First-principles data

Q: What does GW (G0W0 from PBE) give for LiF (lithium fluoride)?
A: The calculated Eg is 13.56 eV.
In the lab, LiF (Fm-3m) shows a band gap of 14.0 eV (rock-salt, approximate).